Task: estimate the r²SCAN result for substitutional Mg on the Ti site complexed with substitutional Y on the Ti site in anatase TiO₂ (q = -1) (remark: such values missed their lab check, which had only other elements).
Answer: initial-state ΔBE(Ti 2p) vs. defect-free crystal (single atom at r = 2.9 Å from defect center) -0.71 eV and Ti 2p ΔBE (initial state, defective minus perfect crystal, 2-atom average at 3.4 Å from the defect center) -0.28 eV